Calculated properties

Within r2SCAN, ordered Cd0.5Zn0.5Se (space group Pmc21, #26) is found to have a frequency of the lowest Γ-point optical mode (negative values denote imaginary frequencies) of 37.17 1/cm. HfRuCuSi2 (space group I-4m2, #119) (ε_biax = +2.25% in the (001) plane) was studied in r2SCAN, where its frequency of the lowest Γ-point optical mode (negative values denote imaginary frequencies) equals 105.4 1/cm. Within PBEsol, MgHg3O4 (space group P-4m2) (remark: without LO-TO splitting) is found to have a highest phonon wavenumber at q = 0 (without LO–TO splitting) of 525 1/cm. W2Rh2CuAl3 (space group P4mm) (on the lattice of W2Ag2CuAl3) was studied in LDA, where its electronic density of states near the Fermi level (within about 0.2 eV) equals 0.516 states/eV per atom. Ruddlesden-Popper K3Zn2F7 (ε_biax = +2.4% in the (100) plane) was studied in PBEsol, where its strain energy E_s equals 5.416 meV per atom and its ⟨σ_∥⟩ (tension positive) equals 2.362 GPa. Within TPSSh, Ca2SnPtO6 (space group C2/m, #12) (remark: doubtful: it includes the strain energy of another functional's geometry) is found to have an excess enthalpy over a mechanical mixture of Cmcm CaPtO3 and Cmcm CaSnO3 of 9.583 meV per atom. Within PET-OMat-S (machine-learned potential), ZrV3C4 (space group Pmm2, #25) (fixed TiV3C4 cell) is found to have a frequency of the lowest Γ-point optical mode (negative values denote imaginary frequencies) of 106.5 1/cm. Within PET-MAD-S 1.6 (machine-learned potential), Ta3Mo5 (space group P4mm) is found to have a frequency of the lowest Γ-point optical mode (negative values denote imaginary frequencies) of 62.63 1/cm. RhAsSe (space group P213) (-0.75% biaxial strain in the (111) plane) was studied in r2SCAN (remark: without LO-TO splitting), where its highest phonon wavenumber at q = 0 (without LO–TO splitting) equals 279 1/cm. CoMoN2 (space group P63/mmc, #194) (fixed CdMoN2 cell) was studied in HSE06 (remark: without LO-TO splitting), where its highest phonon wavenumber at q = 0 (without LO–TO splitting) equals 649 1/cm. Within r2SCAN, W2IrNi (space group Pmmm, #47) (fixed W2IrPt cell) is found to have a λ_e-ph of 0.568 and a mean free path of electrons at 300 K of 5.366 nm. YScSe2 (space group P4/mmm) was studied in MS-B86bl, where its electronic density of states near the Fermi level (within about 0.2 eV) equals 0.573 states/eV per atom and its mean Fermi speed equals 6.651 10⁵ m/s. ZrPd2Hg (space group Fmmm, #69) was studied in PET-OMAD-S (machine-learned potential), where its V/N equals 17.0 A^3/atom. Within PBEsol, Na4Be4AsP3 (space group Imm2, #44) is found to have a directionally averaged hole effective mass (harmonic mean) of 0.388 m_0, a VRH shear modulus G of 39.20 GPa, a Young's modulus E in the Hill approximation of 93.82 GPa, a maximum zone-centre vibrational frequency of the computational cell of 665.3 1/cm, an excess enthalpy over a mechanical mixture of P63/mmc NaBeP and P63/mmc NaBeAs of 3.233 meV per atom and a Poisson's ratio (Voigt–Reuss–Hill average) of 0.197. Cu2In (space group Cmcm, #63) (ε_biax = +1.5% in the (001) plane) was studied in CHGNet 0.3.0 (machine-learned potential), where its strain energy E_s equals 1.391 meV per atom and its ⟨σ_∥⟩ (tension positive) equals 0.885 GPa. ScNbO4 (space group Pnc2, #30) was studied in PBEsol, where its frequency of the lowest Γ-point optical mode (negative values denote imaginary frequencies) equals 148.0 1/cm. Within LDA, Pb2CdSn2S5 (space group R-3m) (remark: doubtful: it includes the strain energy of another functional's geometry) is found to have a ΔH_f of -0.53 eV atom⁻¹. ScZrZn (space group P4/nmm, #129) was studied in HSE06, where its ΔH_f equals -0.23 eV atom⁻¹. Within PBEsol, Cs3SbF6 (space group R3, #146) is found to have an average electronic part of the relative permittivity of 2.495, a directionally averaged long-wavelength refractive index of 1.580 and a n_e − n_o of -0.018. LaAg2GeSi (space group I4mm) (-1.2% biaxial strain in the (001) plane) was studied in HSE06, where its V/N equals 20.0 A^3/atom. HfNi2Si2 (space group I4/mmm, #139) was studied in r2SCAN+rVV10, where its ΔH_f equals -0.79 eV atom⁻¹. Within r2SCAN, SrLa2SnO6 (space group R-3) (-3% uniaxial strain along [11-20]) is found to have a c lattice constant of 14.52 angstrom, a mass density of 6.232 g/cc, a mean nearest-neighbor separation of 2.157 angstrom, a minimum first-shell coordination distance d_min of Sr of 2.418 angstrom, a maximum first-shell bond length around strontium of 2.478 angstrom and a mean strain normal to the load axis of 0.969 %. MgCd3S3Se (space group Cm, #8) was studied in PBEsol, where its bulk modulus B_0 equals 57 GPa. In the lab, unstrained KNbO3 (Amm2) shows an electronic permittivity of 4.69 and a refractive index of 2.33 (at 633 nm). KNbO3 (space group Amm2, #38) ([001], [100] shear strain component = +1.12%) was studied in LDA, where its average electronic part of the relative permittivity equals 5.344 and its directionally averaged long-wavelength refractive index equals 2.312.